Simulation summary

compound & symmetry & case & method & average volume per atom [Å3/atom] \\
\hline
W$_{2}$MoN$_{3}$ & P$\bar{6}$m2, #187 & uniaxial strain ε = -1% along [1$\bar{1}$00] & MACE-MPA-0 (machine-learned potential) & 9.8 \\
B6N5P & P-62m & - & GFN1-xTB (tight binding) & 9.9 \\